Calculated properties

crystal	symmetry	observed	functional	remark	formation energy [eV/atom]
ordered HgSe0.8Te0.2	R3m	-	PET-MAD-S 1.6 (machine-learned potential)	-	-0.24
Sc9Al3SO2	P-3m1	-	AM05	doubtful: it includes the strain energy of another functional's geometry	-1.30
GaBSb2	R3m	-	r2SCAN	-	0.21
Fe6PtGe	P4/mmm	-	LDA	doubtful: it includes the strain energy of another functional's geometry	-0.06
CuPtI6	C2/m	-	SG4	doubtful: it includes the strain energy of another functional's geometry	-0.24
CaRhN	P4_2/mmc	-	PBEsol	-	-0.70
RuCoNi	P3m1	-	LDA	-	0.13
Ti2SnO	P63/mmc	-	r2SCAN	-	-1.42
MnInSi	Pnma	-	HSE06	-	0.83
ordered Hf0.5Zr0.5Fe2	F-43m	-	HSE06	-	-0.16
Mg5Zr4	I4/mmm	-	MACE-MPA-0 (machine-learned potential)	-	0.01
KCu2PSe4	I222	-	HSE06	-	-0.49
CdZr2Mo	P4/mmm	-	MS-B86bl	-	-0.14
Nb3B4	Immm	-	PET-MAD-S 1.6 (machine-learned potential)	-	-0.86
D022-TiNi3	-	TiNi3 (P63/mmc): formation enthalpy -140.16 kJ/mol (298 K)	r2SCAN	-	-0.41
ordered Ba1.5Ca0.5Ti2O5	I4/mmm	-	r2SCAN	-	-3.11
Ta2V3Rh	R-3m	-	OFR2	-	-0.27
CrPt5As	P4/mmm	-	PBEsol	-	-0.21
K7AgO4	Imm2	-	PBEsol	-	-0.92
Cr6RuPd	Pm-3	-	r2SCAN	-	0.39
CuAg	Pmma	-	MACE-MPA-0 (machine-learned potential)	-	0.10
HfAuMn	I4mm	-	r2SCAN	not the ground state	-0.37
Mg2PdAl	P4/mmm	-	SevenNet-0 (machine-learned potential)	-	-0.42
C22H12Te4	P-1	-	LDA	-	0.19